Computed values

Within r2SCAN, nitrogen incorporated in place of oxygen in the amorphous InGaZnO₄ network (at an O site originally bonded to Ga at 1.84 Å, Zn at 1.96 Å, In at 2.19 Å) (remark: a learned potential made the glass; not checked against measurements, and a related check on crystals missed; one site in one model; includes a lasting rearrangement of the glass) is found to have a V_O filling energy per ½N₂ (charge 0 vacant, -1 occupied, ε_F at the CBM, negative if energy is released) of 0.23 eV and a V_O filling energy per ½N₂ (charge +2 vacant, -1 occupied, ε_F at the CBM, negative if energy is released) of 1.21 eV.